Formula  Symmetry  System  Functional  Mean outward relaxation of the nearest neighbours around the defect [Å]  Maximum host-atom displacement [Å]
La-Cu-Ga compound LaCuGa  P31m  neutral V_Cu (next to 3 Ga and 6 La), 27-atom cell  r²SCAN  -0.007  0.149
Ba-Mg-Au-Zn compound BaMgAu2Zn2  C2/m  neutral V_Zn, 24-atom cell  r²SCAN  -0.027  0.116
gallium aluminum antimonide GaAlSb2  P-4m2  neutral V_Sb (next to 2 Al and 2 Ga), 48-atom cell  r²SCAN  -0.260  0.392
NaBa4CuC2O10  I-42m  neutral V_C, 36-atom cell  HSE06  -0.507  1.388
Ga3PAs2  P3m1  neutral P_Ga (site 2 of 6), 36-atom cell  r²SCAN  0.029  0.148
SrMgAgAl2  Imm2  neutral Al vacancy (5-fold site), 25-atom cell  r²SCAN  -0.033  0.316
Ga4Al2P3Sb3  P3m1  neutral Ga_Al (next to 3 P and 1 Sb), 36-atom cell  r²SCAN  0.003  0.014
Ti6N2O  P-31m  neutral V_N, 27-atom cell  r²SCAN  0.070  0.070